{"compound": "reaction Ta(N(CH3)2)2(NH3)* → Ta(N(CH3)2)2* + NH3* on N-terminated ε-TaN(10-11)", "method": "harmonic transition-state theory on optB88-vdW//rev-vdW-DF2", "remark": "the same calculation in rev-vdW-DF2 missed its lab check on barriers", "log10 of the forward rate constant in s⁻¹ at 200 °C": 7.2, "log10 of the forward rate constant in s⁻¹ at 300 °C": 8.5, "log10 of the forward rate constant in s⁻¹ at 400 °C": 9.4, "log10 of the backward rate constant in site⁻¹ s⁻¹ at 300 °C and unit coverages": 2.7}
{"compound": "the reaction Ti(NH)I* → Ti(HI)N* on N/Ti-terminated TiN(100)", "method": "harmonic transition-state theory on rev-vdW-DF2", "remark": "this method missed its lab check on barriers", "log10 of the forward rate constant in s⁻¹ at 200 °C": -17.6, "log10 of the forward rate constant in s⁻¹ at 300 °C": -12.2, "log10 of the forward rate constant in s⁻¹ at 400 °C": -8.3, "log10(k_−1/s⁻¹), reverse step, T = 300 °C": 10.7}